Simulation summary

With HSE06-D3(BJ)//r2SCAN+rVV10, we obtain for the ligand transfer F* + HCl → Cl* + HF, which hands Cl to a top Zr atom (originally bonded to 6 F) on β-ZrF4(100) (1.54 nm² cell) (remark: r2SCAN+rVV10 missed its lab check on barriers; a barrierless path may exist) an intrinsic activation energy (relative to the adsorbed reactant) of 0.60 eV, a transition-state energy relative to the separated reactants of 0.04 eV, a transition-state energy relative to the adsorbed products of 0.24 eV and a max_(i<j) (E_j − E_i) along the reaction path, including desorption of 0.73 eV. Calculations on gaseous RuF2 with PBE0-D3(BJ) (remark: spin-orbit coupling is treated only roughly) yield a d_Ru-F (central atom-ligand bond) of 1.870 Å, an intrinsic atomic orbital (IAO) charge of the central Ru atom of 1.19 e and a q(Ru) of the central atom from Bader analysis of 1.31 e.